DFT results

Calculations on an O vacancy near the interface of HfO2 on Ge(001) (1.1 Å into the amorphous HfO2 from interface 2, the lower (001) face of Ge against HfO2, at a site bonded to 1 Ge + 1 Hf) with r2SCAN meta-GGA (remark: one site in one model; one charge is only metastable; includes a wider rearrangement of the stack; a nearby site is lower; a lower state of another sort isn't counted; not converged with the cell's size; the same calculation in HSE06 missed its lab check) yield a transition level above valence band of Ge (0/-1) of 1.57 eV.

With TASK, we obtain for near-interfacial oxygen vacancy in the GeO2/Ge(001) system (site in the amorphous GeO2 film, 2.7 Å off interface 1, CN = 2 (Ge)) (remark: one site in one model; includes a wider rearrangement of the stack; its rebonding leaves an atom further out short of a bond; not converged with the cell's size; the same calculation in HSE06 missed its lab check) a transition level above valence band of Ge (0/-2) of 0.55 eV.

With r2SCAN meta-GGA, we obtain for an O vacancy with added 2 H near the interface of Al2O3 on Ge(001) (0.4 Å into the amorphous Al2O3 from interface 1, the upper (001) face of Ge against Al2O3) (remark: one site in one model; one charge is only metastable; includes a wider rearrangement of the stack; its rebonding leaves an atom further out short of a bond; the same calculation in HSE06 missed its lab check) a transition level above valence band of Ge (+2/+1) of -0.09 eV.